DFT results

According to HSE06 hybrid DFT, TaAg in P4/mmm has an elastic tensor component C13 of 124.2 GPa, an elastic tensor component C33 of 227.3 GPa, an elastic tensor component C44 of 97.59 GPa, a ν_VRH of 0.355, a polycrystalline longitudinal sound velocity of 4.116 km s⁻¹ and a transverse sound velocity vt of the polycrystalline aggregate of 1.949 km s⁻¹.
According to r2SCAN meta-GGA, Cr7Ga in No. 139 (remark: doubtful) has an elastic tensor component C13 of 43.42 GPa, an elastic tensor component C33 of 246.1 GPa, an elastic tensor component C44 of 126.8 GPa, a largest on-site spin moment of 2.793 μB, a ν_VRH of 0.115 and a polycrystalline longitudinal sound velocity of 6.319 km s⁻¹.
At the BEEF-vdW level, Ca3SbBrCl2 in P4/mmm shows an elastic tensor component C13 of 11.01 GPa, an elastic tensor component C33 of 74.20 GPa, an elastic tensor component C44 of 15.76 GPa, a ν_VRH of 0.229, a polycrystalline longitudinal sound velocity of 4.475 km s⁻¹ and a transverse sound velocity vt of the polycrystalline aggregate of 2.652 km s⁻¹.
At the GGA-PBEsol level, AlB2-type molybdenum diboride shows an elastic tensor component C13 of 244.6 GPa, an elastic tensor component C33 of 413.0 GPa, an elastic tensor component C44 of 168.4 GPa, a ν_VRH of 0.269, a polycrystalline longitudinal sound velocity of 8.571 km s⁻¹ and a transverse sound velocity vt of the polycrystalline aggregate of 4.816 km s⁻¹.
According to DFT-LDA, Co2Ir4GaAl in P4/mmm has an elastic tensor component C13 of 257.9 GPa, an elastic tensor component C33 of 322.1 GPa, an elastic tensor component C44 of 141.3 GPa, a largest on-site spin moment of 1.842 μB, an orbital moment of the most magnetic element of 0.065 μB and a ν_VRH of 0.371.
According to HISS, Co3Al3Si in R-3m has an elastic tensor component C13 of 93.22 GPa, an elastic tensor component C33 of 325.6 GPa, an elastic tensor component C44 of 94.20 GPa, a largest on-site spin moment of 0.670 μB, a ν_VRH of 0.259 and a polycrystalline longitudinal sound velocity of 7.540 km s⁻¹.
According to HSE12, ZnSc2O in No. 166 has an elastic tensor component C13 of 64.98 GPa, an elastic tensor component C33 of 186.5 GPa, an elastic tensor component C44 of 85.93 GPa, a ν_VRH of 0.223, a polycrystalline longitudinal sound velocity of 6.702 km s⁻¹ and a transverse sound velocity vt of the polycrystalline aggregate of 4.002 km s⁻¹.
At the r2SCAN+D3(BJ) level, MoVS2Se2 in No. 187 shows an elastic tensor component C13 of 12.68 GPa, an elastic tensor component C33 of 48.72 GPa, an elastic tensor component C44 of 14.64 GPa, a largest on-site spin moment of 0.996 μB and a ν_VRH of 0.219.
At the GGA-PBEsol level, InGaAl5N7 in No. 160 shows an elastic tensor component C13 of 85.50 GPa, an elastic tensor component C33 of 407.4 GPa, an elastic tensor component C44 of 81.99 GPa, a ν_VRH of 0.272, a Vickers hardness HV from an empirical formula of 15.08 GPa and a polycrystalline longitudinal sound velocity of 8.525 km s⁻¹.
At the GGA-PBEsol level, V2Ru in I4/mmm shows an elastic tensor component C13 of 155.9 GPa, an elastic tensor component C33 of 448.8 GPa, an elastic tensor component C44 of 105.5 GPa, a ν_VRH of 0.305, a polycrystalline longitudinal sound velocity of 6.872 km s⁻¹ and a transverse sound velocity vt of the polycrystalline aggregate of 3.639 km s⁻¹.
At the r2SCAN meta-GGA level, 3R-AgScO2 shows an elastic tensor component C13 of 84.12 GPa, an elastic tensor component C33 of 355.7 GPa, an elastic tensor component C44 of 11.19 GPa and a ν_VRH of 0.368.
At the r2SCAN meta-GGA level, GdPdSn in P-62m shows an elastic tensor component C13 of 78.16 GPa, an elastic tensor component C33 of 138.8 GPa, an elastic tensor component C44 of 56.23 GPa, a largest on-site spin moment of 7.137 μB, a ν_VRH of 0.294 and a polycrystalline longitudinal sound velocity of 4.134 km s⁻¹.
According to DFT-LDA, 1T-tantalum disulfide has an elastic tensor component C13 of 20.93 GPa, an elastic tensor component C33 of 84.47 GPa, an elastic tensor component C44 of 32.58 GPa and a ν_VRH of 0.195.
At the r2SCAN meta-GGA level, CrGa in P4/nmm shows an elastic tensor component C13 of 137.7 GPa, an elastic tensor component C33 of 200.8 GPa, an elastic tensor component C44 of 124.4 GPa, a ν_VRH of 0.279, a polycrystalline longitudinal sound velocity of 6.077 km s⁻¹ and a transverse sound velocity vt of the polycrystalline aggregate of 3.363 km s⁻¹.
According to GAM, CuCd2AlTe4 in No. 121 has an elastic tensor component C13 of 26.14 GPa, an elastic tensor component C33 of 47.95 GPa, an elastic tensor component C44 of 21.76 GPa, a ν_VRH of 0.290, a polycrystalline longitudinal sound velocity of 3.274 km s⁻¹ and a transverse sound velocity vt of the polycrystalline aggregate of 1.782 km s⁻¹.
At the GGA-PBEsol level, CaLa2GeO6 in No. 148 shows an elastic tensor component C13 of 76.57 GPa, an elastic tensor component C33 of 227.9 GPa, an elastic tensor component C44 of 41.40 GPa, a ν_VRH of 0.329, a polycrystalline longitudinal sound velocity of 5.690 km s⁻¹ and a transverse sound velocity vt of the polycrystalline aggregate of 2.871 km s⁻¹.
At the HSE06 hybrid DFT level, Mg3ZnSTe3 in R3m shows an elastic tensor component C13 of 27.20 GPa, an elastic tensor component C33 of 72.33 GPa, an elastic tensor component C44 of 14.98 GPa, a ν_VRH of 0.329, a polycrystalline longitudinal sound velocity of 4.132 km s⁻¹ and a transverse sound velocity vt of the polycrystalline aggregate of 2.087 km s⁻¹.
According to r2SCAN meta-GGA, MgCd2HgSe4 in P3m1 has an elastic tensor component C13 of 35.96 GPa, an elastic tensor component C33 of 81.91 GPa, an elastic tensor component C44 of 12.89 GPa, a ν_VRH of 0.365, a polycrystalline longitudinal sound velocity of 3.560 km s⁻¹ and a transverse sound velocity vt of the polycrystalline aggregate of 1.641 km s⁻¹.
According to r2SCAN meta-GGA, W2CoPtNi2 in No. 99 has an elastic tensor component C13 of 183.0 GPa, an elastic tensor component C33 of 337.6 GPa, an elastic tensor component C44 of 144.7 GPa, a largest on-site spin moment of 1.760 μB, a ν_VRH of 0.321 and a polycrystalline longitudinal sound velocity of 5.033 km s⁻¹.
At the optB88-vdW level, HfInS2 in R-3m shows an elastic tensor component C13 of 6.46 GPa, an elastic tensor component C33 of 80.12 GPa, an elastic tensor component C44 of 0.63 GPa and a ν_VRH of 0.364.
At the r2SCAN meta-GGA level, TaOF2 in P4/mmm shows an elastic tensor component C13 of 31.89 GPa, an elastic tensor component C33 of 594.9 GPa, an elastic tensor component C44 of 27.00 GPa, a ν_VRH of 0.362, a polycrystalline longitudinal sound velocity of 5.960 km s⁻¹ and a transverse sound velocity vt of the polycrystalline aggregate of 2.772 km s⁻¹.
According to GGA-PBEsol, LaYSbAs in No. 160 has an elastic tensor component C13 of 52.37 GPa, an elastic tensor component C33 of 103.3 GPa, an elastic tensor component C44 of 57.57 GPa, a ν_VRH of 0.262, a polycrystalline longitudinal sound velocity of 4.393 km s⁻¹ and a transverse sound velocity vt of the polycrystalline aggregate of 2.494 km s⁻¹.
At the GGA-PBEsol level, ScTiTaO6 in P-31c shows an elastic tensor component C13 of 116.5 GPa, an elastic tensor component C33 of 214.7 GPa, an elastic tensor component C44 of 93.94 GPa, a ν_VRH of 0.286, a polycrystalline longitudinal sound velocity of 7.117 km s⁻¹ and a transverse sound velocity vt of the polycrystalline aggregate of 3.895 km s⁻¹.
At the GGA-PBEsol level, TiNi2Zn in No. 123 shows an elastic tensor component C13 of 145.6 GPa, an elastic tensor component C33 of 215.0 GPa, an elastic tensor component C44 of 76.89 GPa, a ν_VRH of 0.360, a polycrystalline longitudinal sound velocity of 5.570 km s⁻¹ and a transverse sound velocity vt of the polycrystalline aggregate of 2.608 km s⁻¹.